Bi2Pd(SeO3)4 (space group P21/c), (100) surface, ending in O over BiO
functional: r²SCAN
unoccupied surface-state position below the conduction band edge: 0.10 eV
direction-averaged surface stress (tensile positive): 0.1 N/m